DFT results

When Si-O bond breaking by HF(aq) in SiO₂ modeled as a Si(OH)₂F-OSi(OH)₃ cluster (3 additional explicit water molecules, 1 M etchant, associative mechanism) is calculated with r2SCAN-D4/SMD//B3LYP-D4 (remark: this method missed its lab check; the change with temperature is unreliable), the log₁₀(k_TST/s⁻¹) per bond (80 °C, [etchant] = 1 M) is 6.2.
We ran PBE0-D3(BJ)/SMD//B3LYP-D4 with 12 explicit outer waters on the aqueous equilibrium C5H9NO2 ⇌ C5H8NO2⁻ + H⁺ (ligand, in any protonation state: L-prolinate) (remark: the method's mean absolute error on like measurements is 1.6 log units) and found that its acidity constant pK_a at 25 °C is 8.7.
When single Ag atom on unsupported 1H-phase WSe₂ monolayer with a W vacancy and three of the Se atoms bonded to it also missing, cut from the upper face is calculated with RPBE on r2SCAN+rVV10 geometries (remark: the same calculation in r2SCAN+rVV10 missed its lab check), the binding energy at the most stable site, relative to the free atom (positive = bound) is 1.60 eV, the transition-state energy relative to the isolated atom, for passage through the sheet is -1.34 eV, the energy of the lowest-energy site referenced to the adatom on the pristine sheet is -1.53 eV and the energy relative to an adatom on the pristine sheet at the transition state for passing through is -1.27 eV.
When the band of the bend of SiH bonded to four Si (2 modes per cell) at the reacting site after the step SnH4(g) → SnH3* + H* (at an adatom and the nearest rest atom (bare Si and bare Si)) on clean Si(111)-2×2 with adatoms (1.5 nm² cell) is calculated with DFT-PBEsol (remark: not checked against measurements; the product may have lower forms), the per-cell infrared absorption intensity for light polarized normal to the surface is 0.0 km/mol.
We ran transition-state theory on r2SCAN+rVV10 on RuO4 adsorbed on a full inhibitor layer of 1,2,4-triazole (bound by triazole → C2H2N3* + ½ H2; 5.6 per nm²), less one molecule per cell, on bare TiN(100) (1.78 nm² cell) (remark: not checked against measurements; with estimated vibrations) and found that its Arrhenius E_a for molecular desorption at 250 °C is 5.53 eV, its log10(A_des / s⁻¹) for molecular desorption at 250 °C is 17.8, its log10 of the rate constant for non-dissociative desorption in s⁻¹ at 150 °C is -48.1, its log10 of the rate constant for non-dissociative desorption in s⁻¹ at 250 °C is -35.5 and its log10 of the rate constant for non-dissociative desorption in s⁻¹ at 350 °C is -26.9.
When atomic Cl adsorbed on Si-terminated tetragonal MoSi2(112) precovered with 4.8 Cl per nm² (1.24 nm² cell) is calculated with RPBE//rev-vdW-DF2 (remark: the same calculation in rev-vdW-DF2 missed its lab check on clean surfaces; the surface itself rearranges; the layer rearranges into a higher form than its reference, and a lower one may exist), the binding energy to the surface (negative if bound) is -2.45 eV and the ΔE_ads relative to the clean surface (positive = weaker adsorption) is 1.00 eV.
When a hafnium vacancy defect paired with hydrogen at an interstitial site in monoclinic hafnium dioxide (charge -3, C1 symmetry, local vibrational mode: the 2nd highest of 2, a bend or wag of H across its bond to O) is calculated with DFT-r2SCAN, the harm. freq. is 1014 cm^-1 and the ω_harm (¹⁶O→¹⁸O, one O at 0.99 Å from defect H) is 1011 cm^-1.
We ran r2SCAN+rVV10 in VASP on NH3 adsorbed on zinc-blende ZnS(110), with one H2S for each top Zn, a third of them split into SH and H (undissociated, 0.82 molecules/nm²) (remark: not checked against measurements; the surface is metastable, as it has a lower form; at best metastable, as a reacted form is lower in r2SCAN+rVV10) and found that its ΔE_ads (negative means binding) is -0.49 eV.
When an O atom (bonded to 2 In and 1 Zn; 2.93 Å from the defect) at interstitial H (charge +1; as a hydroxyl; nearest metals In at 2.5 Å, In at 2.5 Å, Zn at 2.6 Å, In at 2.7 Å and In at 2.7 Å) in amorphous InGaZnO4 of low density (4.75 g/cm³) is calculated with DFT-r2SCAN (remark: such values missed their lab check; a learned potential made the glass), the ¹⁷O quadrupolar coupling constant C_Q is 4.83 MHz and the quadrupole asymmetry parameter η is 0.26.
When a tantalum substitutional on aluminum in wurtzite aluminium nitride (defects of charge +2 at 1×10²⁰ cm⁻³, no scattering by free electrons or holes, mean over crystal directions) is calculated with r2SCAN + T-matrix and Boltzmann transport (remark: this method missed its lab check on dopants that give free carriers), the lattice thermal conductivity κ_L at 300 K in the mass-only approximation for defect scattering is 122 W/(m·K).
When the gas-phase reaction Ir(MeCp)(CO)2 + NH3 → Ir(NH2)(CO)2 + MeCpH is calculated with PBE0-D3(BJ) (remark: not checked against measurements; the saddle lies below the separated products; the barrier from the reactants' complex may be much higher), the H_TS − ΣH(separated reactants) at 298 K, one step is 104.4 kJ mol⁻¹ and the entropy of activation at 298 K and 1 bar (elementary step, from separated reactants) is -157 J/(mol K).
We ran r2SCAN-D4//ωB97X-D3(BJ) on the gas-phase dissociative ionization e⁻ + CoCl2(C2H4) → CoCl(C2H4)⁺ + Cl + 2 e⁻ (remark: not checked against measurements) and found that its thermochemical threshold at 0 K is 11.29 eV.
When one He atom in non-crystalline Si₄O₅N₂ (at rest in the deepest energy well of a single cell, centered 2.78 Å from the closest atom of the undisturbed matrix, with a closest contact of 2.80 Å between He and O) is calculated with r2SCAN+rVV10 (remark: a learned potential made the glass), the maximum guest harmonic frequency in the frozen-host approximation is 180 cm^-1, the 2nd highest harmonic eigenfrequency of the guest with the glass immobilised is 120 cm^-1 and the harmonic wavenumber ν̃ of the 3rd highest guest mode in a rigid glass matrix is 60 cm^-1.
When the reaction ZnCl* + F* → Zn vacancy + ZnFCl(g) at a top Zn atom (originally bonded to 4 F and 1 O) on fluorinated wurtzite ZnO(10-10) with 11.9 F/nm² (periodic surface cell, 1.34 nm² in area) is calculated with HSE06-D3(BJ)//r2SCAN+rVV10 (remark: not checked against measurements; the surface is metastable, as it has a lower form), the energy change on desorption of the etch product is 2.56 eV.
We ran RPBE on r2SCAN+rVV10 geometries on one Li atom on a free-standing graphene membrane from which one C atom has been removed (remark: not checked against measurements) and found that its through-sheet diffusion barrier from where the atom lands is 2.74 eV.
We ran harmonic transition-state theory on r2SCAN+rVV10//rev-vdW-DF2 on the reaction RuO(EtCp)* → Ru(EtCp)* + O* on Ru(10-15) (remark: the same calculation in rev-vdW-DF2 missed its lab check on barriers) and found that its log10 k_f(200 °C) in s⁻¹ is 6.1, its log10 k_f(300 °C) in s⁻¹ is 7.3, its log10 k_f(400 °C) in s⁻¹ is 8.3 and its log₁₀(k_−1/s⁻¹), reverse step, per site with θ = 1 for each reacting adsorbate, T = 300 °C is 0.4.